Computed values

crystal	symmetry	case	functional	remark	maximum power factor divided by relaxation time at 300 K [×10¹⁰ W/(m K² s)]	maximum power factor divided by relaxation time at 600 K [×10¹⁰ W/(m K² s)]	maximum power factor divided by relaxation time at 900 K [×10¹⁰ W/(m K² s)]
Sc2Te3	P21/m	electron carriers	r²SCAN + SOC	The undoped crystal's own electrons and holes change the coefficient by 10 μV/K or more up to 10¹⁸ per cm³ at 300 K, up to 10¹⁹ at 600 K and up to 10²⁰ at 900 K, and the second set's often at heavier doping and lower temperature too. Those values, of which some even have their sign reversed, hang on the gap, and on giving electrons and holes the same relaxation time. r2SCAN usually makes a gap too narrow. HSE06 gives these bands a gap of 0.56 eV	19	40	51
GaF3	Cmcm	electron carriers	HSE06 + SOC	-	3.0	8.3	15